compound  case  method  remark  result
regular indium-oxygen bond near the interface of amorphous HfO₂ on amorphous In₂O₃  1.1 Å into the amorphous In2O3 from interface 2, total charge 0, reaction: In-O + H2 → In-H + H-O  r2SCAN+rVV10  one path at one site in one model; an end point may not be fully relaxed; not checked against measurements  ΔE‡ (forward) 0.27 eV; activation energy for the reverse reaction, Ea,r 0.66 eV; reaction energy -0.39 eV
amorphous SiO₂ with 4.1 OH/nm²  reaction O-H* + Hf(NMe2)4 → O-Hf(NMe2)3* + HNMe2 (Hf(NMe2)4 = tetrakis(dimethylamido)hafnium) at a full inhibitor layer of butanoic acid (bound by nPrCOOH + OH* → C4H7O2* + H2O; 3.4 per nm²), simulation cell cross-section 1.45 nm²  HSE06-D3(BJ)//r2SCAN+rVV10  not checked against measurements; one patch of a glass that a learned potential made; the slab has a lower form  reaction energy with the products still adsorbed, referenced to the separated reactants -0.34 eV; reaction energy including product desorption, relative to the separated reactants -0.37 eV